## (100)-oriented 180° domain boundary in polar orthorhombic Hf0.5Zr0.5O2, space group Pca2_1, with the tetragonal pattern kept and the polar layers shifted by half a cell, cations ordered in planes that alternate along a
r2SCAN meta-GGA results
remark: not checked against measurements
polarization change across the domain wall, O staying in its cation tetrahedron: 103.9 μC/cm2